DFT results

SnSi2O6 (space group C2), on the lattice of TiSi2O6 by GGA-PBEsol → theoretical E_g 3.29 eV